Computed values

At the LAK on r²SCAN geometries level, Ce-substituted rutile GeO2 (P42/mnm) ([Ce] = 7.5×10²⁰ cm⁻³, 2.08% of Ge sites) (periodic array of neutral dopants, at the undoped r2SCAN lattice, site symmetry mmm, no spin-orbit coupling) (remark: not checked against measurements; another form is close in energy, and other methods may prefer it) shows a calculated mean energy of the Ce f level in the gap (above the valence band edge) of 2.66 eV, a calculated bottom of the Ce f level in the gap (above the valence band edge) of 2.66 eV, a calculated top of the Ce f level in the gap (above the valence band edge) of 2.66 eV, a filling of the Ce f level in the gap of 0.0 % and a share on Ce of the Ce f level in the gap of 99 %.